First-principles data

1. AlN(10-10) surface with every topmost Al capped by one OH and every topmost N by one H, Cl atom (bonded to Zr; one of 4 alike) of intact adsorbed ZrCl4, coverage 1.08 per nm²: r2SCAN+rVV10 (remark: the surface is metastable, as it has a lower form) r(Cl-Zr) 2.36 Å, z − z(top heavy atom of the adsorbate-free surface) 3.1 Å